Calculated properties

formula, symmetry, method, direction-averaged hole mass mh (harmonic mean) [m_e], Voigt–Reuss–Hill shear modulus [GPa], polycrystalline Young's modulus (Hill) [GPa], single-crystal elastic constant C11 [GPa], single-crystal elastic constant C12 [GPa]
Cs2KOBr, "P4/mmm, no. 123", GGA-PBEsol, 0.796, 10.24, 25.90, 37.88, 7.16